{"formula": "SnGe6", "sg": "P-1", "case": "neutral Sn vacancy, 28-atom cell", "xc": "HSE06 hybrid DFT", "calculated E_LUMO − E_HOMO [eV]": 0.000}
{"formula": "H8CdCuO4Cl4", "sg": "P-1", "xc": "DD-RSH-CAM", "calculated E_LUMO − E_HOMO [eV]": 6.481, "maximum local spin moment [μB]": 0.882}
{"formula": "Na2LiRhCl6", "sg": "R3", "case": "neutral V_Na defect (site 1 of 2), simulation box of 30 atoms", "xc": "DD-RSH-CAM", "calculated E_LUMO − E_HOMO [eV]": 3.380, "net spin magnetic moment per cell [μB]": 1, "maximum local spin moment [μB]": 0.912}
{"formula": "Ga5PAs3Sb", "sg": "R3m", "case": "Bi_As defect (site 1 of 3), substitution level 1/12", "xc": "r2SCAN+rVV10", "calculated E_LUMO − E_HOMO [eV]": 0.039}
{"formula": "HfZr3Se6Te2", "sg": "Cm", "case": "Br_Se defect (site 4 of 6), substitution level 1/24", "xc": "DFT-LDA", "calculated E_LUMO − E_HOMO [eV]": 0.000}
{"formula": "Ge2Sb4S3Te5", "sg": "Cm", "case": "neutral V_Te defect (site 4 of 5), simulation box of 42 atoms", "xc": "rev-vdW-DF2", "calculated E_LUMO − E_HOMO [eV]": 0.000}
{"formula": "Ta2RuNiSi2", "sg": "R3m", "case": "neutral Si_i defect, simulation box of 24 atoms", "xc": "HSE06 hybrid DFT", "remark": "doubtful: a label or description may not fit the structure that was computed", "calculated E_LUMO − E_HOMO [eV]": 0.049}
{"formula": "Cu2InGaSe4", "sg": "I-42m", "case": "Ge_Ga defect, substitution level 1/4", "xc": "GAM", "calculated E_LUMO − E_HOMO [eV]": 0.000}